Computed values

[r2SCAN meta-GGA] ScAlO₃ perovskite: smallest commensurate supercell area on 4H-SiC(0001) with strain ≤ 2% = 172 Å², epitaxial strain on 4H-SiC(0001) at the optimal simple lattice match = 14.6 %
[r2SCAN meta-GGA] monoclinic SrYF₅ (space group C2/c): smallest commensurate supercell area on 4H-SiC(0001) with strain ≤ 2% = 139 Å², epitaxial strain on 4H-SiC(0001) at the optimal simple lattice match = 24.2 %
[r2SCAN meta-GGA] orthorhombic CsY₂F₇ (space group Cmmm): smallest commensurate supercell area on 4H-SiC(0001) with strain ≤ 2% = 98 Å², epitaxial strain on 4H-SiC(0001) at the optimal simple lattice match = 12.0 %
[r2SCAN meta-GGA] orthorhombic ZrTi₂O (space group Cmmm): smallest commensurate supercell area on 4H-SiC(0001) with strain ≤ 2% = 115 Å², epitaxial strain on 4H-SiC(0001) at the optimal simple lattice match = 9.2 %
[r2SCAN meta-GGA] triclinic Bi₄Ta₂O₁₁ (space group P-1): smallest commensurate supercell area on 4H-SiC(0001) with strain ≤ 2% = 205 Å², epitaxial strain on 4H-SiC(0001) at the optimal simple lattice match = 19.7 %